compound; symmetry; case; functional; solute local moment [μB]; defect-induced magnetic moment change ΔM [μB]
Ni (nickel); Fm-3m, no. 225; oxygen in an interstitial position, at the global minimum of its migration energy profile; RPBE; 0.1; -0.3
hcp cobalt; P6_3/mmc, no. 194; iron at a substitutional site; RPBE; 2.6; 0.9